First-principles data

CuAgZnGeS4 in I-4 was studied in MS-B86bl, where its energy of mixing from Cu2ZnGeS4 and Ag2ZnGeS4 in the I-42m structure equals 10.18 meV/atom.